Q: What does HSE give for the V_{N}–C_{N} pair in BN (space group F-43m, no. 216) (charge +1, spin 1/2, about Cs symmetry, nucleus: B with 4 N at 1.55 to 1.60 Å, 2.41 Å from the atom with the most spin) (remark: in a test radical the isotropic part was over 25% off the all-electron value)?
A: The principal ¹¹B hyperfine coupling constant of smallest magnitude is 4.53 MHz, the ¹¹B principal hyperfine component A2 (intermediate in magnitude) is 4.75 MHz, the boron-11 HFC principal value (largest in magnitude) is 7.34 MHz and the core-polarization contribution to the ¹¹B isotropic hyperfine coupling constant is -0.53 MHz.